Computed values

compound	space group	system	method	result
Ti5AgAl4	P4/mmm	-	MS-B86bl	DOS within ~0.4 eV of E<sub>F</sub> 0.859 states/eV per atom
AgAuMg<sub>2</sub>	No. 123	substitutional Cu impurity at the Mg site, 1 out of 16	BLYP	DOS within ~0.4 eV of E<sub>F</sub> 0.273 states/eV per atom
AlTi<sub>4</sub>C<sub>2</sub>O	No. 38	-	r²SCAN+rVV10	DOS within ~0.4 eV of E<sub>F</sub> 0.342 states/eV per atom
Sn<sub>3</sub>Au<sub>2</sub>Pd	No. 167	substitutional Ga impurity at the Sn site, 16.7% Ga substitution	HSE06	DOS within ~0.4 eV of E<sub>F</sub> 0.300 states/eV per atom
Sc2ZrAl5	I4/mmm	neutral Zr vacancy, 32-atom cell	MS-B86bl	DOS within ~0.4 eV of E<sub>F</sub> 0.506 states/eV per atom
TiZr<sub>4</sub>Hf<sub>2</sub>N<sub>7</sub>	No. 8	neutral N vacancy (site 4 of 7), periodic cell with 42 atoms	PBEsol	DOS within ~0.4 eV of E<sub>F</sub> 0.345 states/eV per atom
TiSnPt2Se8	P3m1	-	HSE06+D3(BJ)	DOS within ~0.4 eV of E<sub>F</sub> 0.121 states/eV per atom
Sn<sub>3</sub>VSSe<sub>7</sub>	No. 8	-	r²SCAN+D3(BJ)	DOS within ~0.4 eV of E<sub>F</sub> 0.303 states/eV per atom; spin polarization near the Fermi level 46.23 %; maximum spin magnetic moment on a single atom 1.331 Bohr magnetons
In<sub>6</sub>Ti<sub>5</sub>	No. 71	neutral Ti vacancy (site 2 of 3), periodic cell with 33 atoms	HSE06	DOS within ~0.4 eV of E<sub>F</sub> 0.495 states/eV per atom
Al<sub>3</sub>NiPtCoZr<sub>3</sub>	No. 143	neutral O at an interstitial site, periodic cell with 27 atoms	HSE06	DOS within ~0.4 eV of E<sub>F</sub> 0.320 states/eV per atom
Bi<sub>2</sub>InTi<sub>5</sub>	No. 140	-	OFR2	DOS within ~0.4 eV of E<sub>F</sub> 0.987 states/eV per atom
NbSiSe	No. 129	-	rev-vdW-DF2	DOS within ~0.4 eV of E<sub>F</sub> 0.416 states/eV per atom
Y<sub>2</sub>SiS	No. 141	-	PBEsol	DOS within ~0.4 eV of E<sub>F</sub> 0.289 states/eV per atom; Hill shear modulus 52.34 GPa; VRH Young's modulus 129.6 GPa; elastic tensor component C<sub>11</sub> 202.9 GPa; elastic tensor component C<sub>12</sub> 24.10 GPa; elastic tensor component C<sub>13</sub> 21.79 GPa
TlLi<sub>2</sub>	No. 63	substitutional Pb impurity at the Tl site, 1 out of 12	r²SCAN+rVV10	DOS within ~0.4 eV of E<sub>F</sub> 0.262 states/eV per atom
AlGa<sub>2</sub>N<sub>2</sub>As	No. 6	neutral As self-interstitial, periodic cell with 24 atoms	mBEEF	DOS within ~0.4 eV of E<sub>F</sub> 0.110 states/eV per atom
Ga<sub>4</sub>Ni<sub>3</sub>RhY<sub>2</sub>	No. 21	substitutional Fe impurity at the Ni site (4-fold site), 1 out of 9	LDA	DOS within ~0.4 eV of E<sub>F</sub> 0.667 states/eV per atom; spin polarization near the Fermi level -9.19 %; total spin moment m<sub>s</sub> of the cell 2.146 Bohr magnetons; maximum spin magnetic moment on a single atom 2.233 Bohr magnetons
NiRuTi<sub>2</sub>Ge<sub>2</sub>	No. 31	-	PBEsol	DOS within ~0.4 eV of E<sub>F</sub> 0.685 states/eV per atom; Hill shear modulus 73.86 GPa; VRH Young's modulus 194.8 GPa; isotropic Poisson ratio (VRH) 0.319; polycrystalline P-wave velocity 5.978 km s⁻¹; transverse elastic wave velocity in the polycrystal 3.082 km s⁻¹
Zn<sub>4</sub>MgCa<sub>2</sub>Ge<sub>3</sub>	No. 115	-	BEEF-vdW	DOS within ~0.4 eV of E<sub>F</sub> 0.215 states/eV per atom
Sr2Pd4CuSn3	P-4m2	Pt substituting for Pd (site 1 of 3), 1 in 16	HSEsol	DOS within ~0.4 eV of E<sub>F</sub> 0.416 states/eV per atom
Ti<sub>11</sub>SbAl<sub>4</sub>C<sub>8</sub>	No. 39	far configuration	r²SCAN+SOC	DOS within ~0.4 eV of E<sub>F</sub> 0.332 states/eV per atom
BaZnHgAlGe	C2	-	BLYP	DOS within ~0.4 eV of E<sub>F</sub> 0.312 states/eV per atom
ordered Mg<sub>1.5</sub>Zn<sub>1.5</sub>La	No. 160	-	PBEsol+D3(BJ)	DOS within ~0.4 eV of E<sub>F</sub> 0.459 states/eV per atom
TaMn2B4	Immm	-	HISS	DOS within ~0.4 eV of E<sub>F</sub> 0.202 states/eV per atom; spin polarization near the Fermi level 6.24 %; maximum spin magnetic moment on a single atom 3.111 Bohr magnetons
RuMnTiSi	No. 216	neutral C at an interstitial site, periodic cell with 32 atoms	r²SCAN+rVV10	DOS within ~0.4 eV of E<sub>F</sub> 0.338 states/eV per atom; spin polarization near the Fermi level -57.16 %; total spin moment m<sub>s</sub> of the cell 5.958 Bohr magnetons; maximum spin magnetic moment on a single atom 2.205 Bohr magnetons